Calculated properties

According to our DFT code (r2SCAN), WSe2 grown at 1100 °C (anion share 0.8) with Nb at a doping level of 10^20.6 cm⁻³ (remark: an upper limit) has a log10 of the number of compensating elementary charges per cm³ of 12. At the VASP (PBEsol with hybrid band edges) level, Ge, doped with 10^19.9 cm⁻³ Ga, grown at 600 °C (remark: an upper limit) shows a log10 of the number of compensating elementary charges per cm³ of 12. According to our DFT code (r2SCAN), SnS (Na doping 10^19.42/cm³, Ge doping 10^20.7/cm³, growth temp. 200°C, anion share 1) (remark: an upper limit) has a log10 of the number of compensating elementary charges per cm³ of 12. According to our DFT code (r2SCAN), SnSe, doped with 10^17.5 cm⁻³ Na, grown at 300 °C with anion share 1 (remark: an upper limit) has a log10 of the number of compensating elementary charges per cm³ of 12. At the VASP (PBEsol) level, CuGaO2-based alloy (CuScO2 fraction: 22%, dopant: Mg, doping level: 10^20.46/cm³, growth temp.: 560 °C, anion share: 0.66, Cu share: 1) shows a log10 of the number of compensating elementary charges per cm³ of 14.8. At the VASP (PBEsol) level, gallium-doped silicon grown at 1200 °C with a dopant concentration of 10^16 cm⁻³ (remark: an upper limit) shows a log10 of the number of compensating elementary charges per cm³ of 12. At the DFT code (r2SCAN) level, WS2 grown at 600 °C (anion share 0.3) with Ta at a doping level of 10^17.1 cm⁻³ (remark: an upper limit) shows a log10 of the number of compensating elementary charges per cm³ of 12. At the DFT code (r2SCAN) level, GaSb, doped with 10^18.87 cm⁻³ Zn, grown at 400 °C with anion share 0.5 (remark: an upper limit) shows a log10 of the number of compensating elementary charges per cm³ of 12.